DFT results

Compound & Symmetry & Method & Modulus of rigidity (G) [GPa] & Young's modulus [GPa] \\
\hline
Ta2SiAs3 & P-4m2 & r2SCAN & 85 & 217 \\
cubic BiNiHf & F$\bar{4}$3m & r2SCAN & 39 & 106 \\
rhombohedral RuTa$_{4}$ & R$\bar{3}$m & r2SCAN & 85 & 226 \\
rhombohedral Zn$_{7}$Ta$_{6}$ & R$\bar{3}$m & r2SCAN & 112 & 278 \\
tetragonal BeSiSb$_{2}$ & I$\bar{4}$2d & r²SCAN+rVV10 & 45 & 109 \\
LiHfAl6 & Fm-3m & r2SCAN & 62 & 153 \\
monoclinic Ni$_{5}$Ge$_{3}$ & C2/c & r2SCAN & 65 & 173 \\
rhombohedral SnCu$_{2}$Br$_{6}$ & R$\bar{3}$ & r²SCAN+rVV10 & 11 & 27 \\
tetragonal TaTi$_{2}$Si$_{2}$ & P4/mbm & r2SCAN & 117 & 287 \\
rhombohedral NiSnB$_{2}$O$_{6}$ & R$\bar{3}$ & r²SCAN+U & 92 & 236 \\
cubic Zn$_{2}$AuAg & Fm$\bar{3}$m & r2SCAN & 27 & 75 \\
B11 AgTi & P4/nmm & r2SCAN & 47 & 124 \\
pyrophanite (manganese titanate) & R$\bar{3}$ & r²SCAN+U+rVV10 & 70 & 187 \\
orthorhombic GaGd$_{3}$O & Pnma & r2SCAN & 35 & 91 \\
hexagonal Zr$_{2}$GeN & P6$_{3}$/mmc & PBEsol & 80 & 207 \\
TaW31 & Fm-3m & r2SCAN & 159 & 409 \\
Ba3O2Br & P-3m1 & r2SCAN & 26 & 67 \\
monoclinic Ni$_{2}$CsAs$_{2}$ & C2/m & r2SCAN & 23 & 59 \\
La5Pb3 & P63/mcm & r²SCAN+rVV10 & 26 & 66 \\
tetragonal MgHo$_{2}$Ge$_{2}$ & P4/mbm & r2SCAN & 63 & 151 \\
Zr4BN3 & Pm-3m & PBEsol & 159 & 390 \\
monoclinic silver hexafluorosilicate & C2/m & r²SCAN+rVV10 & 9 & 24 \\
tetragonal Ba$_{3}$Ge$_{2}$O$_{7}$ & I4/mmm & r2SCAN & 65 & 166 \\
BeCdSn$_2$P$_4$ & I-4 & r2SCAN & 41 & 104 \\
hexagonal Zr$_{5}$Si$_{3}$N & P6$_{3}$/mcm & r2SCAN & 109 & 266 \\
rhombohedral CoMn$_{3}$Si$_{4}$ & R3 & r²SCAN+rVV10 & 108 & 273 \\
MnPd3O6 & Cmmm & r²SCAN+U & 68 & 184 \\
monoclinic InAu$_{3}$Rb$_{3}$ & C2/m & r2SCAN & 9 & 24 \\
monoclinic Cu$_{2}$YO$_{4}$ & C2/c & r²SCAN+U & 72 & 191 \\
tetragonal PaYO$_{4}$ & I4$_{1}$/amd & r2SCAN & 88 & 232 \\
orthorhombic Al$_{2}$Fe$_{3}$Mn & Cmmm & r2SCAN & 66 & 170 \\
Y$_2$MnSi$_2$ & C2/m & r2SCAN & 70 & 167 \\